DFT results

compound	symmetry	case	theory	remark	surface energy [J/m²]
trigonal HgMgS$_3$Zn (11$\bar{2}$0)	P3m1	4.0 Å thick layer	PET-OMAD-S+D3(BJ) (machine-learned potential)	-	0.50
orthorhombic S (001)	Cmmm	10.3 Å thick layer	DFT (LDA)	-	0.35
PdNiGeSi	Pmn21	(100) surface, 8.4 Å film	DFT-PBE	-	1.28
hexagonal Na3Sb	P63/mmc	(0001) surface, 14.3 Å film	DFT-PBEsol	doubtful: it includes the strain energy of another functional's geometry	0.29